First-principles data

CdHgSe<sub>2</sub>Te<sub>4</sub>Zn<sub>4</sub> in P2 was studied in HISS (remark: doubtful: the cell and its end members may not have kept one structure), where its energy of mixing from CdZn2SeTe2 and HgZn2SeTe2 in the P2 structure equals -0.005 meV/atom.